Simulation summary

Compound	Space group	System	Functional	Remark	Result
bare Cu(111) surface	-	Si atom (bonded to 3 F, and to Cu of the surface) of intact adsorbed SiF3, adsorbed at a surface density of 1.14 × 10¹⁴ per cm²	r²SCAN ΔSCF on r²SCAN+rVV10 geometries	not checked against measurements	shift in Si 2p3/2 core ionisation energy (binding energy plus adsorbate-free surface work function) relative to silicon attached to 4 H in SiH4 gas -0.52 eV; initial-state Si 2p3/2 binding energy shift (vs. Si bound to 4 H in gaseous SiH4, work function of the adsorbate-free surface added) 2.20 eV; final-state (FS) term of the Si 2p3/2 CLS (ref. Si bound to 4 H in SiH4 gas, adsorbate-free surface WF added) -2.72 eV
O dangling bond (backed by three Hf) near the interface of amorphous HfO2 on monolayer WS2	-	1.8 Å into the amorphous HfO2 from interface 1, total charge 0, reaction: O-H + H′2 → O-H′ + HH′	HISS	one path at one site in one model; an end point may not be fully relaxed; more than one step, with one saddle converged; the path dips below its start; not checked against measurements	activation barrier in the forward direction 1.13 eV
the aqueous equilibrium [Sn(C6H6O7)(OH)2(H2O)2] ⇌ [Sn(C6H5O7)(OH)2(H2O)]⁻ + H2O + H⁺	-	ligand, in any protonation state: citrate	ωB97M-V/SMD//B3LYP-D4 with no outer waters and a literature proton hydration energy	this method missed its lab check; the method's mean absolute error on like measurements is 4.1 log units	acid dissociation exponent at 25 °C -4.9; standard-state reaction Gibbs free energy (25 °C) -27.7 kJ mol⁻¹
surface reaction Rh(hfac)(CO)2* -> Rh(hfac)(CO)* + CO* over the (211) facet of Rh precovered with 10.1 H per nm²	-	1.78 nm² cell, hfac: hexafluoroacetylacetonate	rev-vdW-DF2	this method missed its lab check on clean surfaces' barriers; it binds differently on the clean surface	change in apparent activation energy relative to the clean surface, both measured from the gas phase 0.89 eV
gaseous SbCl2(NHtBu)	-	name: (tert-butylamido)dichloroantimony	CCSD(T)//ωB97X-D3(BJ)	not checked against measurements	vertical ionization energy 9.15 eV; electron affinity (adiabatic) 1.44 eV; vertical electron detachment energy of the anion 2.77 eV
monoclinic Al7BN8	No. 8	point defect Pb_Al, atomically ordered alloy, substitution at the 4b Wyckoff site, 4 neighbouring N atoms, average site–N distance 1.90 Å	r²SCAN with HSE06 band edges	spin-orbit coupling matters here, and is left out; the host's gap may be too narrow; this method missed its lab check	E(0/1+) - E_VBM 3.19 eV; E_CBM - E(0/1+) 1.90 eV; E(1-/0) - E_VBM 3.50 eV; E_CBM - E(1-/0) 1.59 eV
formation of Mo(HCOO)(OH)Cl4 from MoOCl4 and HCOOH via gas-phase addition	-	-	transition-state theory with Eckart tunneling on ωB97M-V//ωB97X-D3(BJ)	not checked against measurements; may be far slower at low pressure	log₁₀ reaction probability per collision (100 °C, high-pressure limit) -20.4; log₁₀ reaction probability per collision (200 °C, high-pressure limit) -17.2; log₁₀ reaction probability per collision (300 °C, high-pressure limit) -15.1; log₁₀ reaction probability per collision (400 °C, high-pressure limit) -13.6
α-cristobalite SiO2(101) with 4.9 single silanols per nm²	-	C atom (in a molecule with no bond to the surface; bonded to H and 2 C; one of 2 alike) of intact adsorbed Ni(acac)2, coverage 0.61 per nm²	PBEsol ΔSCF on r²SCAN+rVV10 geometries	its lab check passed, but had no case like this	BE(C 1s) relative to E_vac of the surface prior to adsorption (single-line experimental calibration) 289.97 eV